DFT results

[optPBE-vdW] Si2CGe (Pmc21), Al substituting for Si (site 1 of 4), 1 in 16: N(E) within ~0.4 eV of E_F = 0.112 states/eV per atom
[DFT (PBEsol)] V3N2 (R-3c), (0001) facet, 7.1 Å thick film: surface energy per unit area = 3.04 J m⁻²
[OFR2] WMn2 (Fd-3m), Cr substituting for Mn, 1 in 16 (remark: doubtful: it includes the strain energy of another functional's geometry): substitutional energy = 0.25 eV
[HISS] CuNi3 (C2/m), (010) facet, 6.2 Å thick film (remark: doubtful): vacuum work function = 4.21 eV